Simulation summary

[r²SCAN+rVV10] CaIn2Se4 (space group Cccm, orthorhombic): B0 = 37 GPa
[r²SCAN+rVV10] C8H6N2O3S (space group P2_12_12_1, orthorhombic): E_form = -0.05 eV atom⁻¹